Computed values

Calculations on a surface Mg atom (bonded to 5 O; 2.2 Å below the adsorbate-free surface's top heavy atom) beside intact adsorbed TiCl4 on pristine MgO(100) (coverage 0.71 × 10¹⁴ cm⁻²) with r2SCAN on r2SCAN+rVV10 geometries (remark: a bond of the surface opens) yield a ground-state QTAIM charge of Mg of 1.66 e and a q_Bader(Mg) with the core hole (hole charge included) of 2.26 e.